Computed values

tetragonal WSi2 in I4/mmm, #139, random distribution of W on the Si sublattice, Si-site fraction 18%, overall site fraction 12.2/100 / DFT-PBEsol (remark: a cell changed shape, which a film might not allow) / typical nearest-neighbour W–W separation: 2.67 Å / typical nearest-neighbor distance from W to Si: 2.56 Å / typical nearest-neighbour Si–Si separation: 2.60 Å
hexagonal WC in P-6m2, #187, random distribution of tungsten vacancies, W-site fraction 6%, overall site fraction 2.9/100 / DFT-PBEsol / typical nearest-neighbour W–W separation: 2.81 Å / typical nearest-neighbor distance from W to C: 2.14 Å / typical nearest-neighbour C–C separation: 2.76 Å